Simulation summary

r2SCAN meta-GGA predicts that the (11-20) surface of CaEu [P-6m2] (11.7 Å film) has a largest spin moment on one atom of 7.361 μB.
r2SCAN meta-GGA gives neutral Vac_Ba (site 2 of 2) in Ba₃ZrSn₂O₉ [P3̄m1] (45-atom host supercell) a largest spin moment on one atom of 0.102 μB.
rSCAN gives Bi_Sn in Sn₂GeSiO₈ [C2/m] (1-in-6 replacement) a largest spin moment on one atom of 0.167 μB.
DFT-LDA predicts that a (112̄0)-oriented NaCrSe₂ surface [R3̄m] (5.7 Å thin film) has a largest spin moment on one atom of 3.225 μB.
BLYP gives CuAgCr₂Ti₂S₈ [Imm2] a largest spin moment on one atom of 2.746 μB.
GGA-PBEsol gives neutral Vac_C in CaCN₂ [C2/m] ((0001)-oriented, in-plane biaxial strain of -0.5%, supercell size 32 atoms) a largest spin moment on one atom of 0.489 μB.
PBEsol+D3(BJ) gives neutral Vac_Si (4-fold site) in Si₄N₄SO [Cm] (30-atom host supercell) a largest spin moment on one atom of 0.337 μB.
GGA-PBEsol gives Co₃Cl₅Br [Cm] a largest spin moment on one atom of 2.435 μB.